Si(100)-(2×1), with one H on each dimer atom, band of the bend of SiH bonded to three Si (8 modes per cell) at the reacting site after the step Si-H* + MoCl5 → Si-MoCl4* + HCl, 1.2 nm² cell by rev-vdW-DF2 (remark: not checked against measurements; the product may have lower forms) → IIR per cell (E ⊥ surface) 1.1 km/mol